Mg₄GeS₂O₃ [Cm, monoclinic]
functional: r²SCAN
electron band mass: 0.47 m₀

Ba₂GeI₆ [R3̄m, rhombohedral]
functional: r2SCAN+D3(BJ)
electron band mass: 0.47 m₀

Ba₂Ga₂O₅ [C2/m, monoclinic]
functional: r2SCAN+D3(BJ)-ATM
electron band mass: 0.37 m₀

Cd₂Zn₄SeTe₅ [P3m1, trigonal]
functional: PBEsol+D3(BJ)+U
electron band mass: 0.08 m₀

GaSiO₃ [P3̄1m, trigonal]
functional: GGA-PBEsol
electron band mass: 0.39 m₀

CaCdPH [P6₃mc, hexagonal]
functional: PBEsol+D3(BJ)-ATM
electron band mass: 0.43 m₀

Fr₂AsIBr₄ [I4mm, tetragonal]
functional: HSE06
electron band mass: 0.90 m₀

In₂GaAl₃Sb₆ [P31m, trigonal]
functional: GGA-PBEsol
electron band mass: 0.05 m₀

MgAg₂SiSe₄ [I4̄, tetragonal]
functional: HSE06
electron band mass: 0.17 m₀

SrRuCdH6 [Cm]
functional: MVS
remark: doubtful
electron band mass: 0.77 m₀

InAl3Sb2As2 [R3m]
functional: HSE06
electron band mass: 0.09 m₀

RbAgCl₂ [P4/nmm, tetragonal]
functional: mBJ
electron band mass: 0.51 m₀